Computed values

crystal; space group; theory; result
orthorhombic ordered RbAgSe0.5S0.5; Amm2, #38; r2SCAN+rVV10; "electron mass parallel to the a-axis 0.35 m_0; me* along b 0.66 m_0; conduction-band effective mass along c 0.71 m_0"
hexagonal BiTa7O19; P-6c2, #188; r²SCAN; "mn* parallel to the (001) plane 3.3 m_0; conduction-band effective mass along c 6.4 m_0"
monoclinic ZnAl2SiO6; C2/c, #15; r²SCAN; "electron effective mass along a direction 20° from [10−1] 0.50 m_0; me* along b 0.55 m_0; electron effective mass along a direction 20° from [101] 0.56 m_0"
orthorhombic KPtPaTe3; Cmcm, #63; r2SCAN+rVV10; electron mass parallel to the a-axis 6.4 m_0
MnGa2Se4; I-4; r²SCAN; "mn* parallel to the (001) plane 0.40 m_0; conduction-band effective mass along c 0.48 m_0"
Cs2Ag2PuSe4; C2/m; r2SCAN+rVV10; "me* along b 2.9 m_0; electron mass parallel to the a-axis 8.9 m_0"
monoclinic La6RhCl11; C2/m, #12; r2SCAN+rVV10; "electron m* at 6° relative to the c axis 2.7 m_0; conduction-band effective mass 6° off the bc-plane normal 9.4 m_0; me* along b 31 m_0"
MnFe(BO3)2; P-1; r2SCAN+U; "electron effective mass along a direction 6° from [01−1] 0.73 m_0; electron effective mass along a direction 10° from [111] 0.86 m_0; conduction-band effective mass 20° off the bc-plane normal 6.8 m_0"
hexagonal Mo3Se2S4; P-6m2, #187; r2SCAN+rVV10; mn* parallel to the (001) plane 0.44 m_0
orthorhombic BiGaSe3; Ama2, #40; r2SCAN+rVV10; "electron mass parallel to the a-axis 0.18 m_0; me* along b 0.22 m_0; conduction-band effective mass along c 0.57 m_0"
triclinic ZnIn2SnCl6; P1, #1; r2SCAN+rVV10; "electron effective mass along a direction 11° from [101] 1.5 m_0; electron effective mass along a direction 14° from [10−1] 1.8 m_0; me* at 17° from the (010) plane normal 2.8 m_0"
Ca2LaTaO6; C2/m; r²SCAN; "me* along b 0.62 m_0; electron m* at 5° relative to the c axis 0.78 m_0; conduction-band effective mass 5° off the bc-plane normal 2.1 m_0"
ZnCoO(PO4); P-1; r2SCAN+U; "electron m* at 3° relative to the c axis 4.1 m_0; me* at 6° from the (010) plane normal 40 m_0"
orthorhombic Rb2Li14Pd3O14; Immm, #71; r²SCAN; "electron mass parallel to the a-axis 4.6 m_0; conduction-band effective mass along c 12 m_0; me* along b 14 m_0"
triclinic C30H14F10; P-1, #2; r2SCAN+rVV10; "electron effective mass along a direction 10° from [11−1] 0.24 m_0; effective mass of electrons at an angle of 12° to the crystallographic b axis 3.9 m_0; electron m* at 22° relative to the a axis 6.7 m_0"
monoclinic CdBO2(OH); P21/c, #14; r²SCAN; "electron m* at 10° relative to the a axis 0.43 m_0; me* along b 0.45 m_0; electron effective mass me* at 10° from the (001) normal 0.48 m_0"